Task: estimate the PBEsol with spin–orbit coupling result for ThPtIn [P-62m, hexagonal].
Answer: plasma energy (a) 2.1 eV and plasma energy (c) 3.5 eV

Task: estimate the r2SCAN result for LaCo2B2 [I4/mmm, tetragonal].
Answer: plasma energy 3.8 eV, root mean square Fermi speed 0.43 ×10⁶ m/s, coupling weighted logarithmic mean phonon energy 24 meV, coupling weighted root mean square phonon energy 38 meV, lambda times mean square phonon energy 490 meV² and phonon energy below which half of lambda lies 20 meV